First-principles data

| crystal | theory | remark | result |
|---|---|---|---|
| Cl diffusion in bulk fcc Au | RPBE | the same calculation in r2SCAN missed its lab check | energy of substitutional Cl relative to the lowest-energy Cl configuration there 0.27 eV; energy of substitutional Cl paired with an Au-site vacancy, relative to the lowest-energy Cl state there 0.00 eV |
| Cl diffusion along the Σ11 (113)[1-10] symmetric tilt grain boundary in fcc Ag | PBEsol | the same calculation in r2SCAN missed its lab check | energy of substitutional Cl relative to the lowest-energy Cl configuration there 0.00 eV; energy of substitutional Cl paired with an Ag-site vacancy, relative to the lowest-energy Cl state there 0.41 eV; interstitial or interstitialcy Cl defect energy, with the most stable Cl state there as zero 1.38 eV |
| diffusion of chlorine along a Σ7 (321)[-111] symmetrical tilt grain boundary in face-centered cubic copper | r2SCAN | this method missed its lab check | energy of substitutional Cl relative to the lowest-energy Cl configuration there 0.03 eV; energy of substitutional Cl paired with an Cu-site vacancy, relative to the lowest-energy Cl state there 0.00 eV; interstitial or interstitialcy Cl defect energy, with the most stable Cl state there as zero 0.45 eV |